* BeO (P63mc), inclusion of four cubically stacked layers on (0001), both faces together: r²SCAN expansion normal to the fault plane 0.026 Å, −eΔφ across the fault, going toward the cation face (φ = electrostatic potential) -0.532 eV
* boron arsenide (F-43m), twinned slab bounded by two (111) twin boundaries three interplanar spacings apart, both boundaries taken together: r²SCAN expansion normal to the fault plane 0.042 Å, −eΔφ across the fault, going toward the cation face (φ = electrostatic potential) -0.054 eV
* ISF on (111) in a chemically disordered fcc Al0.833Ag0.167 alloy, segregation-free: r²SCAN (remark: rough) fault-normal expansion 0.03 Å
* InN (P63mc), I2 stacking fault on (0001), with 2×10²⁰ free electrons per cm³: r²SCAN expansion normal to the fault plane 0.038 Å
* gallium(III) phosphide (F-43m), coherent twin interface on the (111) plane, rotational twin, n-type, carrier concentration 10×10^20 cm^-3: r²SCAN expansion normal to the fault plane 0.001 Å
* AlSb (F-43m), antiphase boundary on (110), after sliding sideways from the ideal structure: r²SCAN expansion normal to the fault plane 0.06 Å